DFT results

* Al4WO8 (space group P21/c): HSE06 hybrid DFT net magnetic moment 0.00 μB per atom
* YCoC2 (space group Amm2): r2SCAN meta-GGA density 5.98 g/cm³, energy above competing phases 5 meV/atom, cohesive energy 6.40 eV/atom, states at Fermi level 0.35 per eV per atom
* ScTiTa2B8 (space group Pmmm): r2SCAN meta-GGA shear modulus 251.2 GPa, Young's modulus 578 GPa
* CoV2O4 (space group I41/amd), start: HSE06: G0W0 from HSE06 band gap by G0W0 from HSE06 2.93 eV, least direct gap within one spin by G0W0 from HSE06 2.95 eV, splitting of the conduction edge between the spins by G0W0 from HSE06 0.10 eV, splitting of the valence edge between the spins by G0W0 from HSE06 1.91 eV